DFT results

- Ge$_2$S$_3$Se, nanosheet: HSE06@PBE computed band-gap energy 0.91 eV